Simulation summary

Within r²SCAN+rVV10 with HSE06 band edges, Cr(110) on PbF2(111) (fluorite structure) is found to have an electron barrier of 2.29 eV. Within r²SCAN+rVV10 with HSE06 band edges, Cmcm Hf3AlN(010) on F-43m GaN(110) (remark: this method failed a lab check: a barrier's change between two metals on one substrate) is found to have an electron barrier of 0.54 eV and a hole barrier of 2.46 eV. Within r²SCAN with HSE06 band edges, the interface between TiSi2 and GaP(110) (remark: this method failed a lab check: a barrier's change between two contacts on one III–V crystal; this method failed a lab check: a barrier's change between two nitrides or other such compounds on Si or Ge) is found to have an electron barrier of 1.03 eV and a hole barrier of 1.20 eV. Within r²SCAN with HSE06 band edges, the interface between La3Se4 and CdSe(0001) (remark: this method failed its lab check) is found to have an electron barrier of -0.34 eV and a hole barrier of 1.75 eV. Within r²SCAN+rVV10 with HSE06 band edges, the P6_3mc Ru7B3(10-10)/Pnma GeSe(100) contact (remark: this method failed a lab check: a barrier's change between two metals on one substrate) is found to have an electron barrier of 0.44 eV and a hole barrier of 0.90 eV. Within r²SCAN+rVV10 with HSE06 band edges, the ML PdS2/TaS2 interface (remark: this method failed a lab check: a barrier's change between two contacts, against spectra) is found to have an electron barrier of 1.605 eV and a hole barrier of 0.632 eV. NiSi(101)/Si(111) interface with Ge substituted for Si (sheet concentration of 1.95×10¹⁴ atoms/cm²) was studied in r2SCAN meta-GGA (remark: an idealized interface; this method failed its lab check), where its electron barrier equals 0.39 eV and its hole barrier equals 0.39 eV. the I4/mmm Hf3Te2(001)/Fd-3m La2Zr2O7(110) contact was studied in r²SCAN+rVV10 with HSE06 band edges (remark: this method failed a lab check: a barrier's change between two metals on one substrate), where its electron barrier equals 3.07 eV and its hole barrier equals 2.48 eV. Within r²SCAN with HSE06 band edges, the interface between Zr2Cu and InAlP2(001) (remark: this method failed its lab check) is found to have an electron barrier of 1.21 eV and a hole barrier of 1.02 eV. Within r²SCAN with HSE06 band edges, the interface between MgCu2 and Si(110) (remark: this method failed its lab check) is found to have an electron barrier of 0.51 eV and a hole barrier of 0.61 eV. Within r²SCAN with HSE06 band edges, PtAl2 on H-terminated diamond(111) (remark: this method failed its lab check) is found to have an electron barrier of 4.70 eV and a hole barrier of 0.59 eV. Within r²SCAN with HSE06 band edges, the interface between Er5Si3 and SiGe(001) (remark: 4f levels left out) is found to have an electron barrier of 0.36 eV and a hole barrier of 0.68 eV. a CuAu(101)/KCl(001) (rock salt type) stack was studied in r²SCAN+rVV10 with HSE06 band edges, where its electron barrier equals 2.88 eV. Within r²SCAN with HSE06 band edges, the interface between Ti3Rh5 and AlP(001) (remark: this method failed its lab check) is found to have an electron barrier of 0.70 eV and a hole barrier of 1.56 eV. I4/mcm Co2B(110) on P63mc CdSe(10-10) was studied in r²SCAN+rVV10 with HSE06 band edges (remark: this method failed a lab check: a barrier's change between two metals on one substrate), where its electron barrier equals 0.14 eV and its hole barrier equals 1.32 eV. the P6_3/mmc Ti2AlN(10-10)/Pnma GaO2H(100) contact was studied in r²SCAN+rVV10 with HSE06 band edges (remark: this method failed a lab check: a barrier's change between two metals on one substrate), where its electron barrier equals 0.46 eV and its hole barrier equals 5.07 eV.